low-density amorphous structure of InGaZnO4 at 5.53 grams per cubic centimetre, O atom (bonded to 1 In, 1 Ga and 1 Zn at 1.91 to 2.04 Å), undefected host, quenched structure no. 6 / r2SCAN (remark: such values missed their lab check; a learned potential made the glass; the sign means little, as η is near 1) / ¹⁷O quadrupolar coupling constant C_Q: 4.46 MHz / ηQ: 0.91
pair of neutral Be and I atoms in vacuum, head-on approach along the lowest potential curve found, at the stated c.m. energy / scalar-relativistic ωB97M-V (remark: not checked against measurements) / distance of closest approach at 1000 eV: 0.3783 angstrom / distance of closest approach at 3000 eV: 0.2352 angstrom
AlN, N_{i} defect, charge -2, spin 1/2, about Cs symmetry, nucleus: Al with 4 N at 1.77 to 1.90 Å, 3.1 Å from the atom with the most spin / DD-PBE0 on HSE06 geometries (remark: this charge is never the stable one) / ∫(ρ↑ − ρ↓) dV over the atom's Voronoi cell: 0.007 electrons
O-doped wurtzite Al0.75Sc0.25N with O on 6.25% of anion sites and charge-compensating vacancies on 2.08% of cation sites, (0001) thin film under +2% biaxial strain, one quasirandom Al35Sc12N45O3 supercell / r2SCAN+rVV10 (remark: not checked against measurements) / basal-plane static dielectric constant at fixed strain: 9.17 / static dielectric tensor component ε33 at fixed strain: 12.48
InP, V_{In}-V_{P} pair, charge +1, spin 1/2, about Cs symmetry, nucleus: P with 4 In at 2.55 to 2.57 Å, 4.07 Å from the atom with the most spin / HSE06 / ∫(ρ↑ − ρ↓) dV over the atom's Voronoi cell: 0.040 electrons / l = 0 projected spin population in the atom's PAW sphere: 0.002 electrons / PAW-sphere p spin population of the atom: 0.023 electrons
oxidative attack of H2O2 on the Si–Ge bond of the SiH3–GeH3 cluster model of SiGe in water, multistep oxidation in 1 M etchant with 3 extra explicit solvent waters / ωB97M-V/SMD//B3LYP-D4 (remark: this method missed its lab check) / electronic energy ΔE of the prereaction complex referenced to the free reactants: -17.5 kJ/mol / ΔE_elec of TS1 (Si–O formation, 2 H transfers) vs. separated reactants: 57.4 kJ/mol / electronic energy of the intermediate (IM, adduct) relative to the separated-reactant asymptote: 56.4 kJ/mol / electronic energy of the second transition state relative to the separated reactants (Ge-O forms, Si-Ge breaks, O-O breaks and H transfer): 90.8 kJ/mol / product complex (PC) electronic energy relative to infinitely separated reactants: -458.5 kJ/mol
monoclinic HfO2 (space group P21/c) with silicon at a cation fraction of 12.5% filling one adjacent cation plane after another, the planes being normal to the polar phase's a axis, σ = 0, Hf28Si4O64 supercell / PBEsol (remark: not checked against measurements) / direction-averaged optical permittivity: 4.81
t-phase Hf0.5Zr0.5O2 (space group P42/nmc) with 6.25 cation% Ge, +2% biaxial strain relative to the polar phase's (001) plane, lowest-energy orientation for this phase, one Hf15Zr15Ge2O64 SQS cell / r2SCAN+rVV10 (remark: the tetragonal cell is distorted, and is tetragonal only on average) / Z*(Ge), mean: 3.97 e / Z*(Hf), mean: 5.16 e / Z*(Zr), mean: 5.24 e / Z*(O), mean: -2.56 e
hydroxylated monoclinic HfO2(001), with 7.6 bridging OH per nm², after replacing 5.7 OH per nm² by F, reaction OH(surface) + HF(g) → F(surface) + H2O(g), 1.05 nm² supercell / rev-vdW-DF2//r2SCAN+rVV10 (remark: not checked against measurements) / integral reaction energy at this coverage, averaged from zero coverage: -0.35 eV / mean reaction energy between 3.8 nm⁻² and this coverage: -0.21 eV
gas-phase reaction SnH3(OtBu) → SnH2 + tBuOH / transition-state theory on ωB97M-V//PBE0-D3(BJ) (remark: not checked against measurements) / base-10 logarithm of the high-pressure limiting rate constant (in s⁻¹) at 200 °C: -8.9 / base-10 logarithm of the high-pressure limiting rate constant (in s⁻¹) at 300 °C: -5.0 / base-10 logarithm of the high-pressure limiting rate constant (in s⁻¹) at 400 °C: -2.3
SiCl4 adsorbed on hydroxylated anatase TiO2(001) with 4.7 × 10¹⁴ terminal OH per cm², associative (non-dissociative) adsorption at 0.78 nm⁻² / r2SCAN+rVV10 (remark: the real surface's reconstruction is left out) / deformation energy of the surface: 2.26 eV / distortion energy of the adsorbate, E_dist,ads: 2.95 eV / interaction energy between the deformed adsorbate and the deformed surface: -5.96 eV / nonlocal dispersion contribution to the adsorption energy: -0.55 eV / ZPE change on adsorption: 0.03 eV / highest harmonic wavenumber of the adsorbate: 858 cm-1
amorphous phase of In-Ga-Zn-O with 1:1:2 cation stoichiometry, O atom (bonded to 2 Ga and 1 Zn; 3.74 Å from the defect) at interstitial H (charge -1; as H on metal; nearest metals Ga at 1.7 Å, In at 1.9 Å, Zn at 2.7 Å, In at 3.1 Å and Zn at 3.2 Å) / r2SCAN (remark: not checked against measurements; a learned potential made the glass; usually not the lowest form at this charge; without the cell's charged background, about 0.2 eV higher per unit of positive charge; with the core hole its sign may differ) / initial-state contribution to the O 1s binding energy shift from the average over O atoms in the defect-free film: -0.07 eV / initial-state O 1s core-level binding energy shift relative to the same atom in the defect-free structure: 0.08 eV